Formula & Symmetry & Theory & Volume [Å³/atom] \\
\hline
SbGaO3 & P4mm & r2SCAN+D3(BJ) & 12.2 \\